In4Mg4SiTe12 in P3, #143, interstitial Ag atom by r2SCAN+rVV10 (remark: may include the filling of a band) => interstitial silver binding energy -0.91 eV
Rb3AuSe2 in R-3c by r2SCAN+rVV10 => bulk modulus B 19 GPa
Hf6RbN7 in R3m, #160 by r2SCAN => elongation of the Wulff polyhedron 1
(210)-oriented Co2FeSi3 surface in P212121, #19 by r2SCAN => surface energy 2.23 J/m^2
TaInZn2O6 in R3, #146 by r2SCAN => r2SCAN-calculated ε_inf 4.56
(20-1)-oriented Er2Rb3SbS6 surface in C2/m, #12 by r2SCAN => surface energy 0.44 J/m^2
Ni8Tb3KAs8 in P4/mmm, #123 by r2SCAN => weighted surface energy of the Wulff shape 0.70 J/m^2, Wulff area fraction of the main facet family 45 %, Wulff shape flatness 2.4, elongation of the Wulff polyhedron 1, particle sphericity from the Wulff construction 0.82, energy of formation of a 5 nm nanocrystal -0.627 eV/atom
V6MoSe11S3 in R3 by HSE06 => calculated minimum direct band gap 0.90 eV
AgPbZn2As3O12 in C2/c, #15 by r2SCAN => heat of formation -1.27 eV/atom
realgar (As4S4) by HSE06 => calculated minimum direct band gap 2.68 eV
CdCO3 in Cmcm, #63 by r2SCAN => heat of formation -1.46 eV/atom [observed: CdCO3 (otavite, R-3c): formation enthalpy = -750.6 kJ/mol (298 K)]
GeO in P212121 by HSE06 => heat of formation -1.09 eV/atom [observed: GeO (phase not stated): formation enthalpy = -262 kJ/mol (298 K)]
Ga2SiO5 in Pnnm, #58 by r2SCAN => conduction-band density of states effective mass 0.37 m_0, DOS effective mass md* for holes 7.30 m_0, minimum CB to CB+1 separation ΔE_min around the CBM 2.32 eV, effective electron mass mn* in the direction of lowest mass 0.35 m_0, largest principal value of the conduction-band effective mass tensor 0.40 m_0, energy separation between the CBM and the opposite-spin conduction band edge 0.00 eV
AlVIr2 in Fm-3m, #225 by r2SCAN => ρ_calc 13.85 g cm⁻³, energy relative to competing phases 118 meV atom⁻¹, E_coh 6.32 eV/atom, DOS at EF 0.53 per eV per atom
Ta4MgC5 in I4/m, #87 by r2SCAN => modulus of elasticity in shear 221 GPa, Young's modulus (Y) 531 GPa
SnCdSe2 in Pnma, #62 by DD-r2SCANH with spin-orbit coupling => Eg^dir − Eg (DD-r2SCANH) 0.03 eV